Computed values

PBE+D3(BJ) run on SbInSeTe2 (space group R3m) finished: V/N = 29.0 Å^3/atom